Computed values

polar o-HfO2 co-doped on the cation sublattice with Lu (6.25%) and Nb (6.25%), fully relaxed, single Hf28Lu2Nb2O64 SQS / r2SCAN+rVV10 / average low-frequency dielectric constant at constant strain 21.9 / static k value along the long a-axis at fixed strain 19.6 / ε_b at fixed strain (static) 23.9 / static dielectric tensor component ε_33 at fixed strain, with 3 along the polar axis c 22.2